compound & space group & case & theory & result \\
\hline
Ge$_{4}$Si$_{3}$C & Pm & -1.2% biaxial strain in the (100) plane & r2SCAN meta-GGA & distance from Si to its farthest first-shell neighbor 2.458 Å; ε$_{zz}$ (z normal to the (100) plane) 0.514 % \\
MgPb2S2Se & Immm & - & DFT (PBEsol) & formation enthalpy -0.79 eV per atom \\
Ca$_{5}$Mg$_{3}$Si$_{4}$ & P$\bar{4}$3m & - & DFT (PBEsol) & refractive index difference n$_{e}$ − n$_{o}$ 0.000 \\
RuCuAl2 & Cmme & - & DFT (PBEsol) & formation enthalpy -0.49 eV per atom \\
Nb$_{3}$CON & Imm2 & - & HISS & calculated E$_{g}$ 0.00 eV \\
Zr$_{3}$Cu$_{4}$Ga$_{2}$ & P$\bar{6}$2m & - & r2SCAN meta-GGA & calculated E$_{g}$ 0.00 eV \\
CoPd7 & Fm-3m & - & HSE06 hybrid DFT & incompressibility 168 GPa \\
PdPtS2 & I4122 & - & PET-OMAD-S (machine-learned potential) & formation enthalpy -0.44 eV per atom \\
MgAl$_{2}$Te$_{4}$ & I$\bar{4}$ & - & PBEsol+D3(BJ) & electron effective mass 0.21 m_e \\
AuCN & P6mm & - & rVV10 & formation enthalpy 0.28 eV per atom \\
Al$_{3}$P$_{2}$As & C222 & - & TASK & calculated E$_{g}$ 2.24 eV \\
Sr6Bi3IBr2 & C2/m & - & DFT (PBEsol) & electron effective mass 0.14 m_e \\